Calculated properties

| crystal | space group | method | result |
|---|---|---|---|
| Y6TcO12 | R-3 | DFT (r2SCAN) | ab-plane effective electron mass 6.0 m0; electron effective mass along c 3.9 m0 |
| TlV3O12Se2 | P63 | r2SCAN+rVV10 | ab-plane effective electron mass 9.3 m0; electron effective mass along c 22 m0 |
| WCrYO6 | P-31c | r2SCAN+U | ab-plane effective electron mass 6.5 m0; electron effective mass along c 2.5 m0 |
| SnIn2MnO6 | R-3 | r2SCAN+U | ab-plane effective electron mass 0.25 m0; electron effective mass along c 0.33 m0 |
| Tl2Rb2PoO6 | C2/m | DFT (r2SCAN) | electron effective mass along a direction 11° from [10−1] 1.8 m0; electron effective mass along a direction 19° from [101] 2.3 m0; electron effective mass along the b axis 2.5 m0 |
| Na3GaP2O8 | P-1 | DFT (r2SCAN) | electron effective mass along a direction 12° from [111] 0.50 m0; electron effective mass along a direction 20° from [10−1] 0.53 m0; electron effective mass along a direction 5° from [1−10] 0.54 m0 |
| Be2Ag2RbF7 | R32 | DFT (r2SCAN) | ab-plane effective electron mass 0.75 m0; electron effective mass along c 1.7 m0 |
| CmH2Cl | P-3m1 | r2SCAN+rVV10 | ab-plane effective electron mass 3.4 m0; electron effective mass along c 27 m0 |